When BaTi2SnO6 [P4/mmm] is calculated with DFT-PBEsol, the calculated band gap is 1.41 eV.

When orthorhombic Ag₃CuAl₈ [C222, orthorhombic] is calculated with DFT-PBE (remark: doubtful), the density of states within about 0.4 eV of the Fermi level is 0.302 states/eV per atom.

When an isolated sheet of MoReSe₄ (+3% biaxial strain in its plane) is calculated with WC, the work function is 4.30 eV.

When 24R-SiC [R3m] is calculated with DFT-PBE, the hole mass (harmonic mean over directions) is 0.614 m_e. Experiment gives SiC (phase not stated) a hole mass of 1 m_e.

When CoNiSi4 [I41/amd] (-1.6% uniaxial strain along [110]) is calculated with MACE-MPA-0 (machine-learned potential), the volume is 13.1 Å³/atom.

When hexagonal ordered Ta₀.₅Nb₀.₅C [P-6m2, hexagonal] (+2% uniaxial strain along [11-20]) is calculated with DFT-PBEsol, the calculated band gap is 0.00 eV.

When Mg2MoN2I [P-6m2] is calculated with rSCAN, the density of states within about 0.2 eV of the Fermi level is 0.415 states/eV per atom.

When tetragonal Cd₂HgTe₃ [I-4m2, tetragonal] (-2.4% biaxial strain in the (001) plane, other dimensions held) is calculated with DFT-r2SCAN, the calculated smallest direct gap is 0.655 eV.

When Mg2SnGeO4 [Cm] (-3% uniaxial strain along [100], other dimensions held) is calculated with DFT (LDA), the mean electron mass is 2.08 m_e.

We ran PET-OMat-S+D3(BJ) (machine-learned potential) on monoclinic ordered InP₀.₂As₀.₈ [Cm, monoclinic] and found that its lowest optical phonon at the zone centre (negative if imaginary) is 45.61 cm⁻¹.

We ran DFT (LDA) on rhombohedral ordered KCl₀.₅I₀.₅ [R-3m, rhombohedral] and found that its lowest optical phonon at the zone centre (negative if imaginary) is 82.85 cm⁻¹.

We ran DFT-PBEsol on Ba3SrSi8 [Cmmm] (-1.6% biaxial strain in the (001) plane) and found that its density of states within about 0.4 eV of the Fermi level is 0.527 states/eV per atom, its energy relative to the unstrained cell is 3.895 meV/atom and its mean in-plane stress, positive in tension is -0.934 GPa.

When Au4AgIn2Sn [Pmm2] (-1.5% uniaxial strain along [100]) is calculated with DFT-r2SCAN, the density of states within about 0.2 eV of the Fermi level is 0.316 states/eV per atom, the energy relative to the unstrained cell is 0.607 meV/atom and the uniaxial stress, positive in tension is -0.495 GPa.

When tetragonal La₂CoVO₆ [P4/mmm, tetragonal] is calculated with PET-OMat-S (machine-learned potential), the lowest optical phonon at the zone centre (negative if imaginary) is -36.20 cm⁻¹.

We ran DFT (LDA) on tetragonal YSiGeTaO₈ [I-4m2, tetragonal] and found that its mean electron mass is 1.52 m_e.

We ran SevenNet-0 (machine-learned potential) on hexagonal La₂ScAlO₆ [P-6m2, hexagonal] and found that its volume is 14.6 Å³/atom.